Calculated properties

HSE06+BSE predicts that monoclinic B2ClBr5 (Pm) (pressurized to 4 GPa) has a binding energy Eb of the lowest-energy direct exciton of 1.565 eV and a refractive index at 589 nm including excitonic effects of 2.112.